[DFT-HSE06] Ti6RuCu5 in Cmm2, (010) surface, 6.5 Å film: work function = 4.19 eV
[DFT (LDA)] tetragonal SnHf2 in I4/mcm, (100) slab, 13.6 Å thick film: work function = 3.39 eV
[DFT-HSE06] Mg6AgAl in I4/mmm, (100) surface, 4.5 Å film (remark: doubtful): work function = 3.72 eV
[DFT-HSE06] SnPd2Ti, (110) film, t ≈ 9 Å, outermost Pd atoms replaced with Pt: work function = 4.41 eV
[DFT-PBEsol] NiNb5, (010) film, slab thickness ca. 13 Å, Miller indices {110} referred to the underlying cubic lattice: work function = 4.66 eV
[DFT-HSE06] Ag3Cu2Al3 in P3m1, (11-20) surface, 5.7 Å film: work function = 4.11 eV
[DFT-PBEsol] WIr in P4/mmm, (110) surface, 9.7 Å film: work function = 4.86 eV
[DFT-PBEsol] hexagonal Ti4C2PSe in P-6m2, (11-20) slab, 6.4 Å thick film: work function = 4.20 eV